First-principles data

tetragonal Li$_2$KBN$_2$ (space group I4/mmm)
functional: r²SCAN
hole mass (in the ab plane): 2.6 m_e
hole mass (along c): 0.65 m_e

orthorhombic TiRbCl$_5$ (space group Imm2)
functional: r²SCAN+rVV10
hole mass (along a): 2.0 m_e
hole mass (along b): 4.1 m_e
hole mass (along c): 11 m_e

monoclinic OsCuKCl$_6$ (space group C2)
functional: r²SCAN+rVV10
hole mass (at 5° from a): 2.2 m_e
hole mass (along b): 6.2 m_e
hole mass (at 5° from the normal to the ab plane): 23 m_e

hexagonal GdRb$_3$Si$_2$O$_7$ (space group P6$_3$/mmc)
functional: r²SCAN
hole mass (in the ab plane): 2.0 m_e

orthorhombic NbK$_5$O$_4$Cl$_2$ (space group Amm2)
functional: r²SCAN
hole mass (along c): 1.8 m_e
hole mass (along a): 15 m_e

triclinic C$_4$H$_6$N$_2$O$_4$S (space group P-1)
functional: r²SCAN+rVV10
hole mass (at 19° from the normal to the bc plane): 20 m_e
hole mass (at 20° from c): 33 m_e

orthorhombic PtNaRbS$_2$ (space group Cmc2$_1$)
functional: r²SCAN
hole mass (along a): 0.52 m_e
hole mass (along c): 3.2 m_e
hole mass (along b): 18 m_e

monoclinic CrCaCs$_2$I$_6$ (space group C2/m)
functional: r²SCAN+U+rVV10
hole mass (along a): 1.5 m_e
hole mass (along b): 7.4 m_e

orthorhombic CrY$_3$S$_6$ (space group Pnnm)
functional: r²SCAN
hole mass (along b): 0.43 m_e
hole mass (along c): 0.84 m_e
hole mass (along a): 3.0 m_e

monoclinic Ag$_2$Ba$_3$S$_4$ (space group C2/m)
functional: r²SCAN+rVV10
hole mass (along b): 0.57 m_e
hole mass (at 5° from the normal to the bc plane): 2.1 m_e
hole mass (at 5° from c): 8.1 m_e

monoclinic C$_4$H$_8$AgNO$_4$S$_2$ (space group P2$_1$/c)
functional: r²SCAN+rVV10
hole mass (along b): 1.7 m_e
hole mass (at 12° from c): 15 m_e
hole mass (at 12° from the normal to the bc plane): 26 m_e

Cs4GeSiS6 (space group Cm)
functional: r²SCAN+rVV10
hole mass (at 3° from a): 4.6 m_e
hole mass (along b): 7.7 m_e
hole mass (at 3° from the normal to the ab plane): 15 m_e